Li8N2Se (I41md, tetragonal), interstitial H by r²SCAN with HSE06 band edges → transition level above valence band (+1/-1) 2.35 eV, transition level below conduction band (+1/-1) 0.65 eV
calcium metaborate tetrahydrate (P-1, triclinic) by r²SCAN+rVV10 → exfoliation energy 53.1 meV/Å², exfoliation energy 65 meV/atom, exfoliation energy without relaxing the layer 69.4 meV/Å², layer ionisation energy 6.61 eV
Ta2Co2AlSb (I-42d), (110) surface, ending in Ta2Co2AlSb over Ta2Co2AlSb by r²SCAN → tensile surface stress averaged over directions 1.8 N/m
Ba2CaRuO6(1 0 0) surface (Fm-3m, cubic), O-terminated, with 2 Ba beneath by r²SCAN → work function 3.8 eV